| formula | case | theory | remark | transition level above valence band of In0.5Ga0.5As (+1/0) [eV] |
|---|---|---|---|---|
| Ge on Ga's site with added H near the interface of Al2O3 on cation-terminated In0.5Ga0.5As(001) | 3.6 Å into the In0.5Ga0.5As from interface 1, the upper cation-terminated (001) face of In0.5Ga0.5As against Al2O3 | TASK | one site in one model; one charge is only metastable; the same calculation in HSE06 missed its lab check | -0.05 |